DFT-HSE06 predicts that a 2D slab of Ge₄SSeTe₂ in #11 (1-layer slab) has a theoretical electronic band gap of 1.20 eV.